First-principles data

Crystal, Case, Method, Remark, Result
Ga2O3 in the amorphous phase, "O atom (bonded to 3 Ga; 3.72 Å from the defect) at an O vacancy holding one H (charge -1; as H on metal; the missing O was bonded to 3 Ga; nearest metals Ga at 1.6 Å, Ga at 1.9 Å, Ga at 2.1 Å, Ga at 3.2 Å and Ga at 3.4 Å)", HSE06 on r2SCAN geometries, such values missed their lab check; a learned potential made the glass; metals trap two of the electrons, nuclear quadrupole coupling constant C_Q of ¹⁷O 5.86 MHz
amorphous In-Ga-Zn oxide (In:Ga:Zn = 5:1:6), "O atom (bonded to 1 In and 3 Zn; 3.12 Å from the defect) at interstitial H (charge -1; as a hydroxyl; nearest metals Zn at 2.2 Å, Zn at 2.4 Å, In at 2.5 Å, Zn at 2.7 Å and In at 2.7 Å)", LAK on r2SCAN geometries, "such values missed their lab check; a learned potential made the glass; it may ionize in a larger cell; metals trap two of the electrons, and in HSE06 such forms are almost never as stable as charge +1", nuclear quadrupole coupling constant C_Q of ¹⁷O 1.07 MHz
In-Ga-O in the amorphous phase (In:Ga at. ratio 1:5), "O atom (bonded to 1 In and 3 Ga at 1.87 to 2.60 Å), pristine, quenched model 6", LAK on r2SCAN geometries, such values missed their lab check; a learned potential made the glass, nuclear quadrupole coupling constant C_Q of ¹⁷O 5.08 MHz
amorphous In-Zn oxide (In:Zn = 1:2), "O atom (bonded to 2 In and 2 Zn; 3.94 Å from the defect) at interstitial H (charge -1; as H on metal; nearest metals Zn at 1.7 Å, In at 2.0 Å, Zn at 2.7 Å, In at 2.8 Å and Zn at 2.9 Å)", r2SCAN, such values missed their lab check; a learned potential made the glass; usually not the lowest form at this charge; includes a lasting rearrangement of the glass, nuclear quadrupole coupling constant C_Q of ¹⁷O -2.31 MHz; electric field gradient asymmetry parameter 0.43
In-Ga-O in the amorphous phase (In:Ga at. ratio 3:1), "O atom (bonded to 4 In at 2.14 to 2.24 Å), pristine, quenched model 7", LAK on r2SCAN geometries, "such values missed their lab check; a learned potential made the glass; the sign means little, as η is near 1", nuclear quadrupole coupling constant C_Q of ¹⁷O -1.75 MHz
amorphous Ga-Zn oxide (Ga:Zn = 5:1), "O atom (bonded to 2 Ga and 1 Zn; 2.80 Å from the defect) (the lower in coupling of 2 such) at interstitial H (charge -1; as H on metal; nearest metals Zn at 1.6 Å, Ga at 1.8 Å, Ga at 2.7 Å, Ga at 2.8 Å and Ga at 2.8 Å)", r2SCAN, such values missed their lab check; a learned potential made the glass; usually not the lowest form at this charge, nuclear quadrupole coupling constant C_Q of ¹⁷O 4.66 MHz; electric field gradient asymmetry parameter 0.52
In-Zn-O in the amorphous phase (In:Zn at. ratio 5:1), "O atom (bonded to 3 In and 1 Zn; 3.43 Å from the defect) at an O vacancy holding two H (charge 0; as two H on metals; the missing O was bonded to 3 In; nearest metals In at 1.8 Å, In at 2.2 Å, In at 2.3 Å, In at 3.1 Å and In at 3.3 Å)", LAK on r2SCAN geometries, such values missed their lab check; a learned potential made the glass; includes a lasting rearrangement of the glass, nuclear quadrupole coupling constant C_Q of ¹⁷O -1.15 MHz
amorphous In-Ga-Zn oxide (In:Ga:Zn = 1:3:2), "O atom (bonded to 1 In, 2 Ga and 1 Zn; 2.70 Å from the defect) at an O vacancy holding two H (charge 0; as two H on metals; the missing O was bonded to 1 Ga and 3 Zn; nearest metals Zn at 1.7 Å, Zn at 2.0 Å, Ga at 2.3 Å, Zn at 2.9 Å and Ga at 3.2 Å)", r2SCAN, such values missed their lab check; a learned potential made the glass, nuclear quadrupole coupling constant C_Q of ¹⁷O 2.72 MHz; electric field gradient asymmetry parameter 0.49
Ga-Zn-O in the amorphous phase (Ga:Zn at. ratio 2:1), "O atom (bonded to 3 Ga; 3.63 Å from the defect) at interstitial H (charge -1; as H on metal; nearest metals Ga at 1.5 Å, Zn at 2.4 Å, Ga at 2.5 Å, Ga at 2.9 Å and Ga at 3.3 Å)", r2SCAN, such values missed their lab check; a learned potential made the glass; usually not the lowest form at this charge, nuclear quadrupole coupling constant C_Q of ¹⁷O 5.10 MHz; electric field gradient asymmetry parameter 0.66
In-Zn-O in the amorphous phase (In:Zn at. ratio 1:5), "O atom (bonded to 1 In and 3 Zn; 3.02 Å from the defect) at an O vacancy holding one H (charge +1; as H on metal; the missing O was bonded to 2 In and 2 Zn; nearest metals Zn at 2.0 Å, Zn at 2.0 Å, In at 2.2 Å, In at 2.9 Å and Zn at 3.2 Å)", r2SCAN, such values missed their lab check; a learned potential made the glass, nuclear quadrupole coupling constant C_Q of ¹⁷O 2.46 MHz; electric field gradient asymmetry parameter 0.71
amorphous In-Ga-Zn-O (In:Ga:Zn = 1:1:2), "O atom (bonded to 2 In and 2 Zn; 2.66 Å from the defect) at an O vacancy with one H 2.1 Å away (charge -1; as H on metal; the missing O was bonded to 1 Ga and 3 Zn; the metals nearest to the vacant site are Ga at 1.5 Å, Zn at 1.7 Å, Zn at 1.8 Å, Zn at 2.0 Å and Zn at 3.3 Å)", r2SCAN, "such values missed their lab check; a learned potential made the glass; it may ionize in a larger cell; metals trap two of the electrons, and in HSE06 such forms are almost never as stable as charge +1", nuclear quadrupole coupling constant C_Q of ¹⁷O 1.65 MHz; electric field gradient asymmetry parameter 0.45
amorphous In-Ga-Zn-O (In:Ga:Zn = 1:3:6), "O atom (bonded to 2 Ga and 1 Zn; 2.96 Å from the defect) at interstitial H (charge -1; as H on metal; nearest metals Zn at 1.6 Å, Zn at 1.8 Å, Zn at 2.6 Å, Ga at 2.9 Å and Ga at 3.4 Å)", HSE06 on r2SCAN geometries, "such values missed their lab check; a learned potential made the glass; usually not the lowest form at this charge; includes a lasting rearrangement of the glass; the sign means little, as η is near 1", nuclear quadrupole coupling constant C_Q of ¹⁷O 4.13 MHz